Simulation summary

Within hybrid DFT (HSE06), a Ga dangling bond with three N back-bonds plus an added Br atom near the interface between SiO2 and the polar faces of GaN (0.7 Å into the GaN from interface 1, the Ga face, (0001), of GaN against SiO2) (remark: one site in one model; the site was built around H, so may be tight; a lower structure may be missing; the passivant also bonds to other atoms; not checked against measurements) is found to have an energy cost of removing the bound Br as a free atom with the Fermi energy at the valence band edge Ev of GaN of 1.17 eV.